First-principles data

crystal	space group	system	experimental value	functional	remark	result
barium bismuth niobium oxide Ba2BiNbO6	No. 148	-1% (0001) biaxial strain	-	PET-OMat-S (machine-learned potential)	-	mean atomic volume 16.2 Å³/atom
TiAg3	P63/mmc	-1% biaxial strain in the (0001) plane	-	r2SCAN	-	net magnetic moment μ 0.41 μ_B/atom
calcium nickel zinc silicide CaNiZnSi2	No. 119	-	-	MS2	doubtful: it includes the strain energy of another functional's geometry	heat of formation -0.34 eV per atom
Hf2RuTiO8	Cmmm	-	-	PBEsol	-	density of states within about 0.4 eV of the Fermi energy 0.286 states/eV per atom; degree of spin polarisation around EF -91.78 %; highest spin magnetic moment among all atomic sites 1.421 μ_B
niobium phosphide NbP	No. 62	at the lattice parameters of WP	-	PBEsol	-	electron-phonon coupling strength λ 0.265; electronic mean free path at room temperature 7.593 nm
Y2NO	C2/m	-	-	r2SCAN	-	mean atomic volume 14.2 Å³/atom
intermetallic TiNbWAl	No. 99	-	-	PBEsol	-	C13 123.8 GPa; C33 230.1 GPa; C44 82.02 GPa; νH 0.306; polycrystalline P-wave velocity 5.484 km s⁻¹; vt (polycrystal) 2.899 km s⁻¹
cesium tungsten oxide Cs2WO4	No. 121	-	-	PBEsol	-	C33 15.62 GPa; C44 0.78 GPa; νH 0.445; polycrystalline P-wave velocity 2.165 km s⁻¹; vt (polycrystal) 0.679 km s⁻¹; Debye temperature from elastic constants 72.45 K
zirconium molybdenum gallium carbide ZrMo3Ga2C2	No. 156	-	-	SevenNet-l3i5 (machine-learned potential)	-	Voigt–Reuss–Hill shear modulus 59.50 GPa; VRH Young's modulus 158.5 GPa; C11 219.7 GPa; C12 102.0 GPa; C13 135.3 GPa; C33 242.6 GPa
NaCd2AlSe3S	No. 8	-	-	PBEsol	-	static k value 9.1
hafnium tungsten sulfide HfW4S10	No. 12	-	-	r2SCAN+rVV10	without LO-TO splitting	ω_max(Γ) 435 cm-1
vanadium selenide V2Se	No. 129	-	-	rev-vdW-DF2	-	mean atomic volume 16.0 Å³/atom
CrMn2Ga	Fm-3m	-	-	PET-OMat-S (machine-learned potential)	-	B0 156 GPa
InAl5As3P3	P3m1	-	-	SevenNet-l3i5 (machine-learned potential)	-	heat of formation -0.50 eV per atom
wurtzite GaN	P63mc	+1% biaxial strain in the (10-10) plane	unstrained GaN (P63mc): band gap = 3.5 eV (bulk)	HSE06	-	calculated energy gap 3.01 eV
GeBi2SeTe3	No. 160	-	-	vdW-DF2	without LO-TO splitting	ω_max(Γ) 159 cm-1
intermetallic LaSrPdAg	No. 38	-	-	r2SCAN	-	mean atomic volume 28.3 Å³/atom
Lu2WO6	I-42m	-	-	PET-MAD-S 1.6 (machine-learned potential)	-	C44 37.96 GPa; νH 0.353; polycrystalline P-wave velocity 4.801 km s⁻¹; vt (polycrystal) 2.286 km s⁻¹; Debye temperature from elastic constants 321.4 K
potassium silver phosphide K3Ag3P2	No. 166	-	-	r2SCAN	-	electron effective mass m* 0.31 mₑ
rubidium tantalum fluoride RbTaF6	No. 225	-	-	SCAN	-	heat of formation -3.45 eV per atom
intermetallic La5YAu4Cd2	No. 107	-	-	PBEsol	-	heat of formation -0.61 eV per atom
Cs2SCl6	No. 225	-	-	PBEsol	-	electron effective mass m* 0.63 mₑ
Li3H3I2ClBr3	No. 8	+0.5% (001) biaxial strain	-	MACE-MPA-0+D3(BJ) (machine-learned potential)	-	mean atomic volume 24.9 Å³/atom
Ta2Ti2CN3	No. 6	-	-	LAK	-	calculated energy gap 0.00 eV
sodium lithium oxide NaLiO2	No. 194	-	-	LDA	-	C13 35.16 GPa; C33 158.4 GPa; C44 37.46 GPa; νH 0.248; polycrystalline P-wave velocity 7.150 km s⁻¹; vt (polycrystal) 4.141 km s⁻¹
CuGa2S3Br	No. 8	-	-	r2SCAN+D3(BJ)	doubtful	⟨ε∞⟩ 5.809; orientationally averaged refractive index in the long-wavelength limit 2.410
Ra2YPO6	No. 225	-	-	BEEF-vdW	-	B0 142 GPa
Mg5Se2Te3	No. 119	-	-	MACE-MPA-0 (machine-learned potential)	-	mean atomic volume 31.2 Å³/atom
titanium rhodium platinum silicide Ti2RhPtSi2	No. 187	at the lattice parameters of Ti2RhPtGa2	-	MS-PBEl	-	density of states within about 0.2 eV of the Fermi energy 0.607 states/eV per atom
HfSn3SSe7	No. 156	-1.2% (0001) biaxial strain	-	HSE06+D3(BJ)	-	mean atomic volume 23.7 Å³/atom
rubidium gold iodide Rb4AuI3	No. 65	at 6 gigapascals	-	r2SCAN	-	length of lattice vector a 8.476 Å; b lattice parameter 13.31 Å; unit-cell edge length c 5.181 Å; mass per unit volume 5.225 g/cm³; average nearest-neighbour interatomic distance 3.285 Å; minimum first-shell distance around Au 3.219 Å
titanium platinum gallium antimonide Ti2Pt2GaSb	No. 122	-	-	PBEsol	-	C13 124.1 GPa; C33 209.0 GPa; C44 72.87 GPa; νH 0.330; polycrystalline P-wave velocity 4.779 km s⁻¹; vt (polycrystal) 2.410 km s⁻¹